Calculated properties

We ran DD-PBE0 on F on O's site in amorphous In-Ga-Zn oxide (In:Ga:Zn = 1:2:1) (at an O site originally bonded to Ga at 1.84 Å, Zn at 1.92 Å, In at 2.10 Å) (remark: a learned potential made the glass; not checked against measurements; one site in one model) and found that its transition level ε(+/-) measured down from the CBM is -0.03 eV.
When Hf(NH3)(a) → Hf(NH2)(a) + H(a) on HfN(100)-Hf/N is calculated with rev-vdW-DF2 (remark: this method puts whole depositions too far uphill; the program warned about an electronic state), the reaction energy at infinite separation of the adsorbed species is -1.42 eV.
We ran harmonic transition-state theory on RPBE//rev-vdW-DF2 on AlBr2Cl* ⟶ AlBr2* + Cl* at the Al-terminated (110) facet of γ-phase TiAl and found that its log10 of the forward rate constant in s⁻¹ at 200 °C is 10.9, its log10 of the forward rate constant in s⁻¹ at 300 °C is 11.2, its log10 of the forward rate constant in s⁻¹ at 400 °C is 11.5, its log10 of the reverse rate coefficient in s⁻¹ per surface site at 300 °C, for unit coverages of the reacting species is 11.3 and its base-10 logarithm of the reactive sticking coefficient at 300 °C is 0.0.
We ran ωB97M-V//ωB97X-D3(BJ) on the gas-phase dissociation Zr(NCO)(OMe)3⁺ → Zr(NCO)(OMe)2 + OCH3⁺ (rearranged) (remark: not checked against measurements) and found that its dissociation energy at 0 K is 2.62 eV.
When a shorted capacitor of wurtzite Al0.67Sc0.33N (0001) between Ti-ended TiN(111) electrodes (8 cation planes thick, ordered alloy with zigzag chains of the rarer cation, rock-salt TiN strained to fit the film, abrupt single-domain model, with 1 N added for each outermost cation at its top interface, polarized toward the top interface) is calculated with LDA on r2SCAN+rVV10 geometries (remark: not checked against measurements; the electrode is strained by up to 5.6%), the through-thickness electric field in the film (positive along P, negative against it) is 7.1 MV/cm.
We ran LDA on wurtzite AlN doped with 25% Sb on the cation sites (stress-free, one quasi-random Al36Sb12N48 cell) (remark: the same calculation in r2SCAN+rVV10 missed its lab check) and found that its electromechanical coupling coefficient k_t² is 0.1 %.
We ran r2SCAN+rVV10 on w-AlN ((0001) film at -1% biaxial strain, uniform polarization reversal through the layered hexagonal structure) and found that its saddle-point volume per cation site is 18.16 Å³, its axial ratio c/a at the transition state is 1.446 and its theoretical E_gap (at the transition state) is 4.38 eV.
When a two-atom system of uncharged Cr and Ge in free space (lowest electronic state found, relative to the separate atoms) is calculated with scalar-relativistic ωB97M-V (remark: not checked against measurements), the interaction potential at an internuclear distance of 0.25 Å is 8208.8 eV, the interaction potential at an internuclear distance of 0.3 Å is 5330.2 eV, the interaction potential at an internuclear distance of 0.35 Å is 3665.1 eV, the interaction potential at an internuclear distance of 0.4 Å is 2556.9 eV, the interaction potential at an internuclear distance of 0.45 Å is 1765.9 eV and the interaction potential at an internuclear distance of 0.5 Å is 1250.6 eV.
When an O atom (bonded to 2 Ga and 1 Zn at 1.83 to 2.06 Å) in amorphous multicomponent oxide with In, Ga and Zn cations in a mole ratio of 1:3:2 (defect-free, quenched sample 4) is calculated with HSE06 on r2SCAN geometries (remark: such values missed their lab check; a learned potential made the glass), the ¹⁷O QCC (C_Q) is 5.59 MHz.
We ran RPBE on a single Mo adatom on Co(0001) (remark: the same calculation in r2SCAN+rVV10 missed its lab check on metal adatoms; functionals disagree on its spin) and found that its energy change on adsorbing an isolated atom on the surface (negative if bound) is -3.409 eV.
We ran scalar-relativistic ωB97M-V on a two-atom system of uncharged Mg and Sb in free space (lowest electronic state found, relative to the separate atoms) (remark: not checked against measurements) and found that its interaction potential at an internuclear distance of 0.6 Å is 679.9 eV, its interaction potential at an internuclear distance of 0.7 Å is 424.3 eV, its interaction potential at an internuclear distance of 0.8 Å is 268.0 eV, its interaction potential at an internuclear distance of 0.9 Å is 167.2 eV, its interaction potential at an internuclear distance of 1 Å is 106.2 eV and its interaction potential at an internuclear distance of 1.1 Å is 69.38 eV.
We ran RPBE//r2SCAN+rVV10 on the reaction HfI4 → HfI3* + I* on bare (111) face of copper (0.88 nm² cell) (remark: r2SCAN+rVV10 missed its lab check on barriers) and found that its activation energy E_a referenced to the adsorbed state is 0.07 eV and its transition-state level, with the zero of energy at the separated reactants is 0.12 eV.
We ran LAK on r2SCAN geometries on an In atom (bonded to 5 O and 1 H; to 6 O without the defect; 2.05 Å from the defect) at an O vacancy holding one H (charge -1; as H on metal; the missing O was bonded to 4 In; nearest metals In at 1.9 Å, In at 2.4 Å, In at 2.7 Å, In at 2.9 Å and In at 3.5 Å) in amorphous multicomponent oxide with In, Ga and Zn cations in a mole ratio of 2:1:1 (remark: such values missed their lab check, which had only other elements; a learned potential made the glass; it may ionize in a larger cell; metals trap two of the electrons, and in HSE06 such forms are almost never as stable as charge +1) and found that its ¹¹⁵In C_Q is -258 MHz.
When Mg on Ga's site near the interface of amorphous Al2O3 on amorphous InGaZnO4 (2.3 Å into the amorphous InGaZnO4 from interface 1) is calculated with r2SCAN (remark: one site in one model; shallow levels aren't counted; includes a wider rearrangement of the stack), the stable defect charge at E_F − E_V = 0, with E_V that of a-InGaZnO4 is 1 e and the q(E_F = E_CBM), a-InGaZnO4 is -1 e.
We ran transition-state theory on optB88-vdW//r2SCAN+rVV10 on the reaction SiH2I2 → SiH2I* + I* at a full inhibitor layer of butanethiol (bound by BuSH → C4H9S* + ½ H2; 5.6 per nm²), less one molecule per cell, on bare TiN(100) (1.78 nm² cell, gas at 10 Pa) (remark: not checked against measurements; from a constrained structure, not a true saddle; the product can fall back, so it assumes a further step that takes 1 s; the reference layer relaxed to a lower form; the top may be a constrained point on the way into the layer; with estimated vibrations) and found that its lg(r_net / s⁻¹) per site, competing pathways excluded, T = 250 °C is -8.0, its lg(r_net / s⁻¹) per site, competing pathways excluded, T = 400 °C is -9.1 and its lg(r_net / s⁻¹) per site, competing pathways excluded, T = 550 °C is -9.8.
We ran HSE06 on r2SCAN geometries on a Zn atom (bonded to 4 O; 3.86 Å from the defect) at interstitial H (charge -1; as H on metal; nearest metals Zn at 1.7 Å, Zn at 1.7 Å, In at 2.8 Å, Ga at 3.0 Å and Zn at 3.4 Å) in amorphous In-Ga-Zn oxide (In:Ga:Zn = 1:1:4) (remark: such values missed their lab check; a learned potential made the glass; usually not the lowest form at this charge) and found that its zinc-67 quadrupolar coupling C_Q is 21.0 MHz.
When Zn solute atom at an Ga lattice site, coherent TB on (111), in GaAs in F-43m (a rotation twin, charge -1) is calculated with HSE06 on r2SCAN geometries (VASP) (remark: not checked against measurements; uncertain by about 0.005 eV from the potential step across the fault), the dopant segregation energy at the site closest to the fault plane, taken from the side of the polar fault with the lower dopant energy, negative values meaning segregation is favored is 0.002 eV and the dopant segregation energy at the most favorable site near the fault, taken from the side of the polar fault with the lower dopant energy, negative values meaning segregation is favored is 0.000 eV.
When the formation of H2 and SiHCl(SiH3)2 from HCl and SiH2(SiH3)2 in aqueous solution (undissociated molecules at 1 mol/L in pure water, no explicit solvent) is calculated with PBE0-D3(BJ)/SMD//B3LYP-D4 (remark: checked against only a few measurements), the free-energy change ΔG from reactants to products at 25 °C is -56.0 kJ mol⁻¹.
We ran scalar-relativistic r2SCAN on a two-atom system of uncharged Zr and Bi in free space (lowest electronic state found, positive if the Bi end is positive) and found that its electric dipole moment at an internuclear distance of 2.4 Å is -4.54 D.
We ran r2SCAN+rVV10 on the band of the O-H stretch of hydrogen-bonded OH bonded to Ga (2 modes per cell) on hydroxyl-terminated beta-Ga2O3(010) with 5.8 terminal and 5.8 bridged OH per nm² (1.4 nm² cell) (remark: such values missed their lab check in r2SCAN+rVV10; noisy force constants) and found that its harmonic wave number of the lowest-energy mode in the band is 3555 cm-1 and its harmonic vibrational frequency of the band's highest mode is 3561 cm-1.
When Heusler ScCu2In (averaged over orientations, single crystal with fully diffuse surfaces) is calculated with PBEsol + a Boltzmann size-effect model (remark: not checked against measurements; its bulk resistivity comes from a calculation that missed its lab check), the resistivity of a 5 nm wide square wire at 295 K is 40.9 uOhm cm, the resistivity of a 10 nm wide square wire at 295 K is 27.2 uOhm cm, the resistivity of a 20 nm wide square wire at 295 K is 20.4 uOhm cm and the resistivity of a 50 nm wide square wire at 295 K is 16.4 uOhm cm.
We ran B3LYP-D4/C-PCM on the first intermediate in the aqueous cleavage of the Si-O bond of Si(CH2SiH3)(OH)2-OSiH3 (a cluster model of a low-k film or a silane's monolayer) by H3PO4 (3 further explicit waters, etchant at 1 mol/L, associative path; at this point: adduct) and found that its silicon–oxygen separation along the bond to the leaving group is 1.737 Å.
We ran RPBE//r2SCAN+rVV10 on the reaction O-Hf(NEtMe)3* + MeNH2 → O-Hf(NHMe)(NEtMe)2* + HNEtMe (co-reactant's ligand exchange; following O-H* + Hf(NEtMe)4 → O-Hf(NEtMe)3* + HNEtMe; the grafted Hf is bonded to one O and one OH of the surface) on α-cristobalite SiO2(101) with 4.9 single silanols per nm² (1.63 nm² cell) (remark: r2SCAN+rVV10 missed its lab check on barriers; a barrierless path may exist; a lower path may exist; other bonds change too) and found that its reverse reaction barrier relative to the adsorbed product state is 0.95 eV.
We ran binary-encounter-Bethe (BEB) theory on Hartree-Fock orbitals with an ωB97M-V threshold on gaseous FeCl3 (name: iron trichloride) (remark: not checked against measurements; Hartree-Fock's electronic state may differ from DFT's) and found that its electron-impact ionisation rate coefficient for Maxwellian electrons at kT = 2 eV is 1.3e-16 m³/s, its electron-impact ionisation rate coefficient for Maxwellian electrons at kT = 3 eV is 1.5e-15 m³/s, its electron-impact ionisation rate coefficient for Maxwellian electrons at kT = 5 eV is 1.3e-14 m³/s and its electron-impact ionisation rate coefficient for Maxwellian electrons at kT = 10 eV is 7.4e-14 m³/s.
When the product complex of the gas-phase ligand exchange Rh(hfac)(CO)2 + AlH3 → RhH(CO)2 + AlH2(hfac) (singlet; hfac: hexafluoroacetylacetonate) is calculated with PBE0-D3(BJ)//ωB97X-D3(BJ) (remark: not checked against measurements), the H_rel (298 K, separated reactants as zero) is -266.5 kJ mol⁻¹.
When the gas-phase ion-pair formation e⁻ + GaMe(vinyl) → GaMe⁺ + C2H3⁻ + e⁻ is calculated with r2SCAN-D4//ωB97X-D3(BJ) (remark: not checked against measurements), the thermochemical threshold E_th(0 K) is 9.02 eV.
When zinc blende Al0.83Sc0.17N with Lu on 8.33% of the cation sites (stress-free, one quasi-random Al36Sc8Lu4N48 cell) is calculated with LDA (remark: not checked against measurements), the energy referenced to the wurtzite polymorph is 88.9 meV per formula unit.
When an O atom (bonded to 2 Ga and 1 Zn at 1.87 to 1.92 Å) in InGaZnO4 (amorphous, quench rate = 3 K/ps) (defect-free, quenched sample 4) is calculated with r2SCAN with semicore states (remark: such values missed their lab check; a learned potential made the glass), the ¹⁷O QCC (C_Q) is 5.57 MHz.
When bis(cyclopentadienyl)dihydridomolybdenum adsorbed on a full inhibitor layer of aniline (bound by aniline + OH* → C6H6N* + H2O; 4.5 per nm²) on amorphous Al2O3 film surface with an areal OH density of 7.2/nm² (1.11 nm² cell) is calculated with transition-state theory on r2SCAN+rVV10 (remark: not checked against measurements; one patch of a glass that a learned potential made; the slab has a lower form; with estimated vibrations), the log10 of the rate coefficient for molecular desorption in s⁻¹ at 150 °C is 12.4.
We ran PBEsol on a random distribution of vanadium vacancies in VSi2 in P6222 (5.8 per 100 lattice sites, or 17% of the V sites) and found that its N(E_F) is 0.41 states/(eV atom).
When monoclinic Hf0.75Zr0.25O2 (P21/c) (stress-free, one quasi-random Hf24Zr8O64 cell) is calculated with HSE06, the mean static dielectric constant at fixed strain is 17.5, the lowest principal clamped static permittivity ε^S is 14.7, the intermediate principal static κ at fixed strain is 18.0 and the largest principal low-frequency dielectric constant, clamped (fixed strain) is 19.8.
When a two-atom system of uncharged Mg and Re in free space (lowest electronic state found) is calculated with scalar-relativistic r2SCAN, the E_HOMO at R = 0.6 Å is -4.83 eV, the E_HOMO at R = 0.7 Å is -4.69 eV, the E_HOMO at R = 0.8 Å is -4.16 eV, the E_HOMO at R = 0.9 Å is -3.95 eV, the E_HOMO at R = 1 Å is -3.22 eV and the E_HOMO at R = 1.1 Å is -3.66 eV.